Task: estimate the r²SCAN+rVV10 result for Sr2GaAlSe5 [No. 36].
Answer: average net Bader charge per Sr atom 1.51 e, average net Bader charge per Ga atom 1.07 e, average net Bader charge per Al atom 2.17 e and average net Bader charge per Se atom -1.25 e

Task: estimate the HSE06 result for NaNpSeS [No. 160].
Answer: theoretical VBM–CBM gap 1.54 eV

Q: What does r²SCAN give for CePtAl2 [No. 63] (remark: metallic, and in good metals electrons carry most of the heat)?
A: The ratio of bulk modulus to shear modulus is 1.84, the longitudinal sound velocity vL is 4.30 km/s, the transverse elastic wave velocity vt is 2.41 km/s, the Debye-averaged speed of sound is 2.68 km/s, the Debye temperature θD is 291 K and the κph,min is 0.67 W m⁻¹ K⁻¹.

Task: estimate the r²SCAN result for Sr3Ge2Si2 [No. 71].
Answer: ħω_p 3.24 eV, root mean square (RMS) electron velocity on the Fermi surface 4.63 ×10⁵ m/s, product of resistivity and mean free path 23.4 ×10⁻¹⁶ Ω m², minimum plasma energy ħω_p 2.21 eV, maximum plasma frequency 4.64 eV and resistivity × MFP along the best axis 12.6 ×10⁻¹⁶ Ω m²

Q: What does r²SCAN give for ZrPdCuAl [No. 164]?
A: The CIELAB lightness is 74, the CIELAB a* (+ red, − green) is 1, the b* value is -3 and the CIELAB chroma C* is 3.

Task: estimate the r²SCAN result for Ba2In2Ge [No. 12].
Answer: ħω_p 2.33 eV, root mean square (RMS) electron velocity on the Fermi surface 4.20 ×10⁵ m/s, product of resistivity and mean free path 40.3 ×10⁻¹⁶ Ω m², minimum plasma energy ħω_p 1.42 eV, maximum plasma frequency 3.34 eV and resistivity × MFP along the best axis 20.9 ×10⁻¹⁶ Ω m²

Task: estimate the r²SCAN result for Ca3Y4S8 [No. 12].
Answer: absorption cross section per particle volume (C_abs/V) for a small sphere immersed in water, 400 to 700 nm 2.5 μm²/μm³ and absorption cross section per particle volume (C_abs/V) for a small sphere immersed in water, 700 to 1350 nm 29 μm²/μm³

Q: What does r²SCAN+U give for Ni3Sb4O6F6 [No. 217]?
A: The incompressibility is 84 GPa.

Task: estimate the r²SCAN result for Y3Al2Sn2 [No. 71].
Answer: average net Bader charge per Y atom 1.53 e and average net Bader charge per Sn atom -2.19 e

Task: estimate the r²SCAN+rVV10 result for K2LiLuCl6 [No. 225].
Answer: mean atoms-in-molecules (AIM) basin volume for K 23.2 Å3, mean atoms-in-molecules (AIM) basin volume for Li 3.5 Å3, mean atoms-in-molecules (AIM) basin volume for Lu 12.8 Å3 and mean atoms-in-molecules (AIM) basin volume for Cl 32.3 Å3

Q: What does r²SCAN give for Ir-193 Mossbauer data on TbIr4B4 [No. 86]?
A: The isomer shift (IS) at the Ir site relative to Ir metal is 0.12 mm/s.

Q: What does r²SCAN+rVV10 give for TeSO4 [No. 15]?
A: The me* is 2.10 m0.